Simulation summary

LuScZnIn (No. 139) (ε_biax = +3% in the (110) plane) was studied in SG4, where its D(E) averaged from about 0.2 eV below to about 0.2 eV above EF equals 0.753 states/eV per atom, its energy difference ΔE with respect to the unstrained lattice equals 9.637 meV atom⁻¹ and its mean in-plane stress (negative in compression) equals 2.525 GPa.

Within GAM, La3Ag2Al (No. 164) is found to have a D(E) averaged from about 0.2 eV below to about 0.2 eV above EF of 1.205 states/eV per atom.

HfGe2 (Cmcm) (-4.5% biaxial strain in the (010) plane, other dimensions held) was studied in optB88-vdW, where its D(E) averaged from about 0.2 eV below to about 0.2 eV above EF equals 0.283 states/eV per atom, its energy difference ΔE with respect to the unstrained lattice equals 70.59 meV atom⁻¹ and its mean in-plane stress (negative in compression) equals -15.12 GPa.

Within HSE06 hybrid DFT, Hf4CN (No. 119) is found to have a D(E) averaged from about 0.2 eV below to about 0.2 eV above EF of 0.297 states/eV per atom.

WNbO4 (No. 44) was studied in SOGGA, where its D(E) averaged from about 0.2 eV below to about 0.2 eV above EF equals 0.364 states/eV per atom.

MgZrIrCu (No. 216) was studied in AM05, where its D(E) averaged from about 0.2 eV below to about 0.2 eV above EF equals 0.673 states/eV per atom and its ⟨vF⟩ equals 4.096 10⁵ m/s.

Within r²SCAN+SOC, NbNi3 (Pmmn) (+0.8% biaxial strain in the (010) plane) is found to have a D(E) averaged from about 0.2 eV below to about 0.2 eV above EF of 0.625 states/eV per atom, an energy difference ΔE with respect to the unstrained lattice of 1.855 meV atom⁻¹ and a mean in-plane stress (negative in compression) of 3.317 GPa.

Within HSE06 hybrid DFT, CaLaNi2Si4 (No. 38) (ε_biax = +1% in the (100) plane) is found to have a D(E) averaged from about 0.2 eV below to about 0.2 eV above EF of 0.314 states/eV per atom, an energy difference ΔE with respect to the unstrained lattice of 2.305 meV atom⁻¹ and a mean in-plane stress (negative in compression) of 2.049 GPa.

IrCu4Al3 (No. 156) was studied in r2SCAN meta-GGA, where its D(E) averaged from about 0.2 eV below to about 0.2 eV above EF equals 0.324 states/eV per atom.

Within r2SCAN meta-GGA, NiCu5Sn2 (Amm2) is found to have a D(E) averaged from about 0.2 eV below to about 0.2 eV above EF of 0.356 states/eV per atom.

γ′-TiCo3 was studied in rSCAN (remark: doubtful), where its D(E) averaged from about 0.2 eV below to about 0.2 eV above EF equals 0.851 states/eV per atom, its ⟨vF⟩ equals 2.793 10⁵ m/s, its degree of spin polarisation around EF equals -91.85 % and its largest local magnetic moment (spin contribution) equals 1.249 μ_B.

Within HSE06 hybrid DFT, B2 ScZn is found to have a D(E) averaged from about 0.2 eV below to about 0.2 eV above EF of 0.585 states/eV per atom.

Within HISS, V3B4 (No. 71) (ε_[100] = -2%, uniaxial) is found to have a D(E) averaged from about 0.2 eV below to about 0.2 eV above EF of 0.263 states/eV per atom, an energy difference ΔE with respect to the unstrained lattice of 7.302 meV atom⁻¹ and an axial stress under uniaxial loading (tensile positive) of -14.49 GPa.

Cu2AsTe (No. 187) was studied in HISS, where its D(E) averaged from about 0.2 eV below to about 0.2 eV above EF equals 0.420 states/eV per atom and its ⟨vF⟩ equals 8.807 10⁵ m/s.

BaGeO (No. 166) (cell parameters taken from BaGeF) was studied in HSE06 hybrid DFT, where its D(E) averaged from about 0.2 eV below to about 0.2 eV above EF equals 0.175 states/eV per atom.

Within SOGGA, VNbMoP3 (No. 146) (under biaxial strain of +1.6% in the (0001) plane, other dimensions fixed) is found to have a D(E) averaged from about 0.2 eV below to about 0.2 eV above EF of 0.493 states/eV per atom, an energy difference ΔE with respect to the unstrained lattice of 8.670 meV atom⁻¹ and a mean in-plane stress (negative in compression) of 6.216 GPa.

Hf2InGa (No. 123) was studied in r2SCAN meta-GGA, where its D(E) averaged from about 0.2 eV below to about 0.2 eV above EF equals 0.597 states/eV per atom.

Nb4Cr (No. 166) was studied in vdW-DF3-opt1, where its D(E) averaged from about 0.2 eV below to about 0.2 eV above EF equals 1.157 states/eV per atom.

TiMo4Al3 (No. 139) was studied in AM05, where its D(E) averaged from about 0.2 eV below to about 0.2 eV above EF equals 0.626 states/eV per atom.

Within DFT (PBEsol), Zr6GaSi (P-6m2) is found to have a D(E) averaged from about 0.2 eV below to about 0.2 eV above EF of 0.637 states/eV per atom.

Within r2SCAN meta-GGA, Sc2TiSe4 (Cmmm) is found to have a D(E) averaged from about 0.2 eV below to about 0.2 eV above EF of 0.434 states/eV per atom, a degree of spin polarisation around EF of 51.42 % and a largest local magnetic moment (spin contribution) of 1.041 μ_B.

Within rev-vdW-DF2, Ti5In (No. 123) is found to have a D(E) averaged from about 0.2 eV below to about 0.2 eV above EF of 1.395 states/eV per atom.

VTi2SiC4 (No. 156) was studied in HSE06 hybrid DFT, where its D(E) averaged from about 0.2 eV below to about 0.2 eV above EF equals 0.198 states/eV per atom.

Within HSE06 hybrid DFT, LaAs2 (No. 11) (remark: doubtful) is found to have a D(E) averaged from about 0.2 eV below to about 0.2 eV above EF of 0.292 states/eV per atom.

Within r²SCAN+rVV10, TaS2 (No. 166) (ε_biax = -0.8% in the (0001) plane) is found to have a D(E) averaged from about 0.2 eV below to about 0.2 eV above EF of 0.478 states/eV per atom, a ⟨vF⟩ of 5.486 10⁵ m/s, an energy difference ΔE with respect to the unstrained lattice of 1.700 meV atom⁻¹ and a mean in-plane stress (negative in compression) of -1.720 GPa.

GaAl3AsBi3 (No. 156) (cell parameters taken from GaAl3AsSb3) was studied in optB88-vdW, where its D(E) averaged from about 0.2 eV below to about 0.2 eV above EF equals 0.070 states/eV per atom.

Within r2SCAN meta-GGA, Sc3AuGa2 (No. 123) is found to have a D(E) averaged from about 0.2 eV below to about 0.2 eV above EF of 0.634 states/eV per atom, an intraband plasma frequency ωp (isotropic average) of 3.435 eV, a Drude plasma frequency for light polarized in the basal plane of 3.730 eV, a Drude plasma energy ħω_p along the c axis of 2.752 eV, an orientation-averaged ρλ product of 18.59 10⁻¹⁶ Ω m² and a product of resistivity and electron mean free path in the ab plane of 15.66 10⁻¹⁶ Ω m².

Within HISS, TiMoGe4 (No. 65) is found to have a D(E) averaged from about 0.2 eV below to about 0.2 eV above EF of 0.303 states/eV per atom.

TiNbNi2Zn2 (No. 164) (ε_[1-100] = -1%, uniaxial) was studied in r²SCAN+rVV10, where its D(E) averaged from about 0.2 eV below to about 0.2 eV above EF equals 0.411 states/eV per atom, its energy difference ΔE with respect to the unstrained lattice equals 1.086 meV atom⁻¹ and its axial stress under uniaxial loading (tensile positive) equals -2.570 GPa.

Within HSE06 hybrid DFT, Ta2Nb2AsBi3 (No. 25) is found to have a D(E) averaged from about 0.2 eV below to about 0.2 eV above EF of 0.208 states/eV per atom.

NbPt (No. 123) was studied in DFT (PBEsol), where its D(E) averaged from about 0.2 eV below to about 0.2 eV above EF equals 0.576 states/eV per atom, its ⟨vF⟩ equals 6.309 10⁵ m/s, its isotropic shear modulus μ (Hill approximation) equals 128.8 GPa, its Young's modulus E in the Hill approximation equals 331.4 GPa, its C11 equals 475.6 GPa and its C12 equals 96.68 GPa.

white tin (Sn) (under biaxial strain of +1.6% in the (100) plane, other dimensions fixed) was studied in DFT (PBEsol), where its D(E) averaged from about 0.2 eV below to about 0.2 eV above EF equals 0.487 states/eV per atom, its ⟨vF⟩ equals 12.44 10⁵ m/s, its energy difference ΔE with respect to the unstrained lattice equals 4.937 meV atom⁻¹ and its mean in-plane stress (negative in compression) equals 1.766 GPa.